Simulation summary

We ran PBEsol on trigonal GeSi2 in P3m1, trigonal (uniaxially strained by +2% along [0001], zero transverse strain) and found that its electron effective mass is 0.27 m_e.
When SnGeTi2O8 in P3 (at 6 GPa) is calculated with GLLB-SC, the electron effective mass is 1.53 m_e.
We ran PBE on K2NiF6 in Fm-3m (on the lattice of Rb2NiF6) (remark: doubtful) and found that its electron effective mass is 3.60 m_e.
We ran LAK on rhombohedral FeLa2NaO6 in R-3, rhombohedral ((11-20) plane strained biaxially by +2%, remaining dimensions unchanged) (remark: doubtful) and found that its electron effective mass is 2.12 m_e.